Si substituting for Al near the a-Al2O3/a-InGaZn4O7 interface, distance to interface 1 = 0.5 Å, in a-Al2O3, O coordination number 5 | HISS (remark: one site in one model; shallow levels aren't counted) | q for E_VBM ≤ EF ≤ E_CBM in a-InGaZn4O7: 1 e